First-principles data

ZnO (#186), +0.5% biaxial strain in the (11-20) plane by PET-MAD-S 1.6 (machine-learned potential) -> E_strained − E_unstrained 0.374 meV atom⁻¹, average in-plane normal stress (+ tensile, − compressive) 0.988 GPa
chalcopyrite MgSiP2, +2% uniaxial strain along [110], other dimensions held by BLYP -> E_strained − E_unstrained 3.207 meV atom⁻¹, uniaxial stress σ (positive in tension) 2.333 GPa
alpha-Sr2VO4 (#139), +1% biaxial strain in the (001) plane by PET-OMat-S (machine-learned potential) -> E_strained − E_unstrained 1.680 meV atom⁻¹, average in-plane normal stress (+ tensile, − compressive) 1.893 GPa
Ge5Si3 (#6), +1.2% biaxial strain in the (001) plane by r²SCAN -> E_strained − E_unstrained 3.762 meV atom⁻¹, average in-plane normal stress (+ tensile, − compressive) 2.270 GPa
B3 BeSe, +0.5% biaxial strain in the (001) plane by GFN1-xTB (tight binding) -> E_strained − E_unstrained 0.442 meV atom⁻¹, average in-plane normal stress (+ tensile, − compressive) 0.842 GPa
Th2NAsO (P3m1), +0.5% biaxial strain in the (0001) plane by PET-MAD-S 1.6 (machine-learned potential) -> E_strained − E_unstrained 0.628 meV atom⁻¹, average in-plane normal stress (+ tensile, − compressive) 1.008 GPa
LiGaSeS (#24), -1.5% biaxial strain in the (001) plane by CHGNet 0.3.0 (machine-learned potential) -> E_strained − E_unstrained 0.627 meV atom⁻¹, average in-plane normal stress (+ tensile, − compressive) -0.268 GPa
BaGaAlSe4 (#125), -1.5% biaxial strain in the (001) plane by rVV10 -> E_strained − E_unstrained 2.587 meV atom⁻¹, average in-plane normal stress (+ tensile, − compressive) -0.965 GPa